First-principles data

## monoclinic Ba$_{2}$S$_{4}$Sn (P2$_{1}$/c)
a learned potential, on slabs that it relaxed and DFT didn't results
⟨γ⟩_Wulff (MLIP-relaxed slabs, not DFT-relaxed): 0.47 J/m²
fractional contribution of the dominant facet family to the Wulff surface area, using MLFF-relaxed rather than DFT-relaxed slabs: 40 %
equilibrium morphology flatness from MLFF-optimised slabs without DFT re-optimisation: 1.019
equilibrium morphology elongation (slabs optimised with an ML potential, not with DFT): 1.32
Wulff shape sphericity (MLIP-relaxed slabs, no DFT relaxation): 0.91

## Zn2Fe3CrO8 (R-3m)
r²SCAN+U results
incompressibility: 188 GPa

## (20$\bar{1}$) monoclinic K$_{2}$N$_{4}$NiO$_{12}$ surface (Cc)
HSE06, as a correction to r²SCAN+rVV10 results
remark: from the mean of two faces 0.8 eV apart
ionisation energy calculated with HSE06: 8.31 eV
hybrid-functional (HSE06) electron affinity at the most stable facet: 3.41 eV

## (110) tetragonal Ga$_{2}$SnTe surface (I$\bar{4}$2d)
r²SCAN+rVV10 results
semi-local DFT electron affinity (EA): 4.22 eV
E$_{vac}$ − E$_{VBM}$ (semilocal DFT): 4.60 eV

## (111) tetragonal AlAuTi$_{2}$ surface (P4/mmm)
DFT-r2SCAN results
surface energy: 1.8 J/m²

## tetragonal dirubidium pentafluoroaluminate (Rb$_{2}$AlF$_{5}$) (P4/mmm)
DFT-HSE06 results
calculated E$_{g}$ (direct): 8.37 eV

## orthorhombic Mo$_{5}$PtTa$_{6}$ (Immm)
DFT-r2SCAN results
modulus of elasticity in shear: 106 GPa
elastic modulus: 279 GPa

## orthorhombic Ge$_{2}$S$_{6}$Si (Ibam)
DFT-r2SCAN results
volume: 24 Å3/atom

## monoclinic diniobium pentoxide (Nb$_{2}$O$_{5}$) (C2/m), (20$\bar{1}$) surface plane
DFT-r2SCAN results
remark: perhaps lowered by a distortion
surface energy: 0.5 J/m²

## FeCo4Ni8 (I4/m)
DFT-r2SCAN results
maximum local magnetic moment: 3.12 Bohr magnetons
μ$_{0M}$: 1.35 T
absolute value of the spin polarization at E$_{F}$: 61 %
E(lowest non-FM order) − E(FM): 76 meV per magnetic atom

## triclinic Mo$_{3}$Nb$_{8}$O$_{32}$Ru (P1)
DFT-HSE06 results
calculated energy gap: 1.8 eV

## full-Heusler AlFe$_{2}$V
r²SCAN+rVV10 results
volume: 11 Å3/atom

## Y2CuTe (Cmcm), (010) surface, sites: 1
RPA, on RPBE's structures results
CO adsorption energy E$_{ads}$ calculated within the random-phase approximation (RPA): -0.45 eV

## tetragonal ordered CdTe$_{0.25}$Se$_{0.75}$ (I$\bar{4}$2m)
DFT-r2SCAN results
remark: no self-trapped carrier was found
self-trapping energy of the hole polaron: 0.00 eV

## orthorhombic germanium disulphide (Fdd2), chlorine interstitial
r²SCAN, against HSE06's band edges results
remark: relaxed again to a c axis 8% longer than its try's
donor level below the CBM: 1.99 eV
acceptor ionization energy: 1.58 eV
depth of the defect's deepest level from the nearer band edge: 1.58 eV

## tetragonal CaNNiSi (P4/nmm)
DFT-r2SCAN results
ρ$_{calc}$: 4.20 g/cc
formation energy ΔE$_{cp}$ relative to the most competing phases: 4 meV atom⁻¹
E$_{coh}$ per atom: 5.06 eV per atom
total density of states (TDOS) at E$_{F}$: 0.23 per eV per atom

## monoclinic Ag$_{2}$HgSSe$_{3}$Sn (Cm)
G0W0 with spin-orbit coupling results
calculated energy gap: 0.3 eV

## orthorhombic CaVO3 (Pnma), neutral O vacancy
DFT-r2SCAN results
vacancy-induced change in total magnetic moment: 2 Bohr magnetons

## monoclinic CoLu$_{12}$O$_{28}$Ta$_{3}$ (C2)
PBE0 results
calculated energy gap: 2.6 eV

## rhombohedral aluminium monoxycarbide (Al$_{2}$CO) (R$\bar{3}$m), hydrogen interstitial
the study of a defect (r²SCAN, against HSE06's band edges) results
E$_{form}$ (mid-gap Fermi level, growth conditions favoring the defect): 1.78 eV

## inverse spinel magnesium indate (Imma)
DFT-r2SCAN results
total magnetic moment per atom: 0.0 μB per atom

## cubic Hf$_{7}$N$_{8}$W (Fm$\bar{3}$m)
r²SCAN+rVV10 results
ρ$_{calc}$: 14.17 g/cc
formation energy ΔE$_{cp}$ relative to the most competing phases: 128 meV atom⁻¹
E$_{coh}$ per atom: 7.58 eV per atom
total density of states (TDOS) at E$_{F}$: 0.28 per eV per atom

## hexagonal CuSn$_{3}$Ti$_{5}$ (P6$_{3}$/mcm)
r²SCAN+rVV10 results
volume: 18 Å3/atom

## ScNiRu (Imma), (013) surface, no spin
DFT-r2SCAN results
work function Φ: 3.9 eV